Computed values

Q: What does HSE06 on r²SCAN geometries give for Tl-substituted 3C-SiC (F-43m) at a doping level of 1.5×10²¹ atoms/cm³ (3.12% of C lattice positions) (without spin-orbit coupling, periodic arrangement of neutral dopant atoms, undoped bulk r2SCAN cell dimensions) (remark: not checked against measurements)?
A: The computed mean energy of the second-lowest minority-spin Tl p level in the gap (above the valence band edge) is 2.33 eV, the computed bottom of the second-lowest minority-spin Tl p level in the gap (above the valence band edge) is 2.33 eV, the computed top of the second-lowest minority-spin Tl p level in the gap (above the valence band edge) is 2.33 eV, the filling of the second-lowest minority-spin Tl p level in the gap is 50 % and the share on Tl of the second-lowest minority-spin Tl p level in the gap is 31 %.